Simulation summary

compound  space group  system  functional  result
Ba4SbCl5  Immm  -  MACE-MPA-0 (machine-learned potential)  softest optical mode frequency at q = 0 (negative if unstable) 40.32 cm-1
HgSc4As4Se  #160  +3% strain along the [11-20] axis, no transverse cell relaxation  DFT-PBEsol  softest optical mode frequency at q = 0 (negative if unstable) 15.11 cm-1
ordered Sr0.5Ca0.5F2  #141  -  DFT-HSE06  softest optical mode frequency at q = 0 (negative if unstable) 99.24 cm-1
B7N4P3  #119  -  DFT-PBEsol  softest optical mode frequency at q = 0 (negative if unstable) 185.7 cm-1; mean κ_lat (T = 300 K) 111.5 W m-1 K-1; κ_lat ⊥ c at room temperature 135.9 W m-1 K-1; average lattice thermal conductivity of the isotopically pure crystal at room temperature 120.6 W m-1 K-1
cubic BaFeO3  Pm-3m  at 3 GPa  PET-OMat-S (machine-learned potential)  softest optical mode frequency at q = 0 (negative if unstable) 175.0 cm-1
ordered CdS0.5Se0.5  #122  -  DFT-r2SCAN  softest optical mode frequency at q = 0 (negative if unstable) 46.43 cm-1; mean κ_lat (T = 300 K) 8.557 W m-1 K-1; κ_lat ⊥ c at room temperature 8.319 W m-1 K-1; lattice thermal conductivity κL along c at room temperature 9.033 W m-1 K-1; average lattice thermal conductivity of the isotopically pure crystal at room temperature 8.844 W m-1 K-1
chalcopyrite CuBSe2  -  +3% strain applied along the [110] axis  DFT-PBEsol  softest optical mode frequency at q = 0 (negative if unstable) 70.34 cm-1
Sc5Nb2O12  #12  -0.5% (100) biaxial strain  PET-MAD-S 1.6 (machine-learned potential)  softest optical mode frequency at q = 0 (negative if unstable) 106.2 cm-1